{"compound": "Th(SeO3)2", "space_group": "P21/c", "method": "DFT-r2SCAN", "electrons per atom (filled shells, Th 6d)": 1.4, "band centre from the valence band top (filled shells, Th 6d) [eV]": -3.71, "electrons per atom (filled shells, Th 5f)": 0.6, "band centre from the valence band top (filled shells, Th 5f) [eV]": -2.37, "electrons per atom (filled shells, Se 4p)": 2.1, "band centre from the valence band top (filled shells, Se 4p) [eV]": -4.72}
{"compound": "C12H34Cl2N4O2P2Pt", "space_group": "P-1", "method": "r2SCAN+SOC", "r2SCAN gap with the coupling [eV]": 4.42}
{"compound": "MgRh2Sn2", "space_group": "P4/mbm", "method": "DFT-r2SCAN", "bulk modulus [GPa]": 133}
{"compound": "AgAu3In", "space_group": "P21/m", "method": "DFT-r2SCAN", "calculated band gap [eV]": 0.00}
{"compound": "Y2WO4(TeO3)2", "space_group": "C2/c", "method": "DFT-r2SCAN", "nearest neighbours (W–O) [Å]": 1.80, "nearest neighbours (Te–O) [Å]": 1.89, "nearest neighbours (Y–O) [Å]": 2.29}
{"compound": "C5H9N2O4P", "space_group": "P21", "method": "r2SCAN+rVV10", "hole mass (along b) [m_e]": 2.4}
{"compound": "huntite-type YbAl3(BO3)4", "method": "DFT-r2SCAN", "magnetisation [T]": 0.065}
{"compound": "SrMg6Zn2", "space_group": "P4/mmm", "method": "DFT-r2SCAN", "remark": "metallic, and in good metals electrons carry most of the heat", "bulk over shear modulus": 2.39, "longitudinal sound speed [km/s]": 4.64, "transverse sound speed [km/s]": 2.41, "mean sound speed [km/s]": 2.69, "Debye temperature [K]": 280, "minimum lattice thermal conductivity [W/(m K)]": 0.64}